First-principles data

Crystal & Functional & Height of Pd above the clean surface's top atoms [Å] & Displacement of Pd from the lattice site [Å] & Distance from Pd to the nearest Co [Å] & Distance from Pd to the nearest Si [Å] & Bader charge of Pd [e] & Largest displacement of a host atom [Å] \\
\hline
Pd in place of one Si atom 4.4 Å below the Co/Si-terminated CoSi(100) surface & rev-vdW-DF2 & -4.36 & 0.06 & 2.51 & 2.62 & -0.47 & 0.28 \\